Crystal & Space group & Method & Density [g/cm³] & Energy above competing phases [meV/atom] & Cohesive energy [eV/atom] & States at Fermi level [per eV per atom] \\
\hline
Li8BaPd & Fm-3m & DFT (r2SCAN) & 1.95 & 58 & 1.94 & 0.46 \\